Computed values

Cu2CoSbO5 [C2/c] was studied in r²SCAN+U+rVV10 (remark: the magnetic order is undecided), where its spontaneous magnetization equals 0.00 T and its energy of the lowest non-ferromagnetic order relative to the ferromagnetic state equals -16 meV per magnetic atom.